DFT results

Q: What does r2SCAN+rVV10 give for cubic SrF₂(110) on top of trigonal SiO₂(011̄1)?
A: The shortest film–substrate distance is 1.59 Å.

Task: estimate the r2SCAN+rVV10 result for cubic GaAs(110) on top of cubic Sc₄C₃(110).
Answer: shortest film–substrate distance 1.97 Å

Q: What does r2SCAN+rVV10 give for Im-3 IrSb3(110) on P-43m Cu3TaS4(110)?
A: The shortest film–substrate distance is 2.42 Å.

Task: estimate the r2SCAN+rVV10 result for cubic ZrN(100) on top of trigonal HfS₂(0001).
Answer: shortest film–substrate distance 2.67 Å and potential step due to the interface dipole -3.02 eV

Q: What does r2SCAN+rVV10 give for I4/mmm SrGa4(101) on P-62m SrP(10-10)?
A: The shortest film–substrate distance is 2.38 Å and the potential step due to the interface dipole is 1.93 eV.

Task: estimate the r2SCAN+rVV10 result for cubic LaCd(100) on top of defect chalcopyrite ZnIn₂Te₄(100).
Answer: shortest film–substrate distance 3.02 Å and potential step due to the interface dipole -2.26 eV

Task: estimate the r2SCAN+rVV10 result for rock-salt NdS(100) on top of hexagonal WSe₂(0001).
Answer: shortest film–substrate distance 3.38 Å and potential step due to the interface dipole -1.67 eV

Task: estimate the r2SCAN+rVV10 result for P4/nmm BaHCl(001) on Fd-3m Si(100).
Answer: shortest film–substrate distance 2.38 Å and potential step due to the interface dipole -0.856 eV

Q: What does r2SCAN+rVV10 give for Fm-3m Pt(111) on C2/m HgCdO2(11-1)?
A: The shortest film–substrate distance is 2.07 Å and the potential step due to the interface dipole is 1.08 eV.

Q: What does r2SCAN+rVV10 give for fcc Ag(111) on top of monoclinic Ta₂O₅(100)?
A: The shortest film–substrate distance is 2.43 Å and the potential step due to the interface dipole is 0.201 eV.

Q: What does r2SCAN+rVV10 give for Fm-3m Cu(111) on Fdd2 PtF4(110)?
A: The shortest film–substrate distance is 1.98 Å and the potential step due to the interface dipole is -2.68 eV.

Q: What does r2SCAN+rVV10 give for fergusonite GdNbO₄(221̄) on top of cubic Si(111)?
A: The shortest film–substrate distance is 1.70 Å.

Task: estimate the r2SCAN+rVV10 result for hexagonal WC(112̄0) on top of HfO₂(011) [Pbca].
Answer: shortest film–substrate distance 1.99 Å and potential step due to the interface dipole 1.32 eV

Q: What does r2SCAN+rVV10 give for Fm-3m Ir(100) on P-4m2 AlInAs2(100) [zincblende (110)], fit 3?
A: The shortest film–substrate distance is 2.41 Å and the potential step due to the interface dipole is 0.602 eV.

Task: estimate the r2SCAN+rVV10 result for hexagonal Y₅Ge₃(0001) on top of trigonal CaMg₂Bi₂(0001).
Answer: shortest film–substrate distance 2.81 Å and potential step due to the interface dipole -0.231 eV

Task: estimate the r2SCAN+rVV10 result for monoclinic MoO₂(010) on top of trigonal AgScSe₂(101̄2).
Answer: shortest film–substrate distance 1.99 Å and potential step due to the interface dipole 0.876 eV